Computed values

When ordered Rb0.5Na1.5O [P6/mmm] is calculated with GGA-PBE, the V/N is 17.6 Å³/atom.
We ran GGA-PBE on Co4Zr4Si7 [I4/mmm] and found that its V/N is 14.2 Å³/atom.